Simulation summary

Si(111), with one H on each top Si atom, then modified (added HF: 1.7 per nm²), recoil ejection of Si from the surface, kick along the outward normal to the Si atom and not to its ligands, which has 1 Si-Si, 2 Si-F and 1 Si-H bonds to the surface or its ligands and lies 0.65 Å below the highest atom, 1.15 nm² cell at 0 K
functional: HSE06 on r²SCAN geometries
remark: the same calculation in r2SCAN missed its lab check on differences between elements' cohesive energies
frozen-atom removal energy (to take neutral Si far away with every atom frozen): 15.53 eV

amorphous HfO2 with 6.7 OH per nm², then modified (added HF: 1.7 per nm²), recoil ejection of HfF(OH) from the surface, kick along the outward normal to the group HfF(OH) as a whole, which has 4 Hf-O bonds to the surface and whose Hf lies 2.06 Å below the highest atom, 1.19 nm² cell at 0 K
functional: RPBE on r²SCAN geometries
remark: not checked against measurements; a learned potential made the glass
frozen-atom removal energy (to take neutral HfF(OH) far away with every atom frozen): 13.70 eV

hydroxylated α-Al2O3 (0001) slab with 15.3 bridging OH per square nanometre, recoil ejection of H from the surface, kick along the outward normal to the H atom, which has 1 H-O bond to the surface and is outermost, 1.37 nm² cell at 0 K
functional: PBEsol on r²SCAN geometries
remark: not checked against measurements
frozen-atom removal energy (to take neutral H far away with every atom frozen): 5.23 eV

initially bare Cu(111), then modified (added H: 9.1 per nm²), recoil ejection of CuH from the surface, kick along the outward normal to the group CuH as a whole with ligands that it shared with its neighbours, which has 9 Cu-Cu, 1 Cu-H and 2 H-Cu bonds to the surface and whose Cu lies 0.93 Å below the highest atom, 0.66 nm² cell at 0 K
functional: DFT (r2SCAN)
remark: this method missed its lab check on differences between elements' cohesive energies
frozen-atom removal energy (to take neutral CuH far away with every atom frozen): 5.01 eV